Simulation summary

* amorphous InGaZnO4 of low density (4.75 g/cm³), In atom (neighbours O at 2.00, 2.04, 2.06 and 2.32 Å; nearest metal Zn at 2.96 Å; 2.68 Å from the defect) at an O vacancy (charge +2; the missing O was bonded to 2 In and 1 Zn; nearest metals In at 2.5 Å, Zn at 2.6 Å, In at 2.7 Å, Ga at 3.3 Å and Ga at 3.6 Å): LAK ΔSCF on r2SCAN geometries (remark: not checked against measurements; a learned potential made the glass; the structure isn't a minimum in HSE06; includes a lasting rearrangement of the glass; without the cell's charged background, about 0.2 eV higher per unit of positive charge) In 3d core-level binding energy shift relative to the In average in the defect-free film 0.80 eV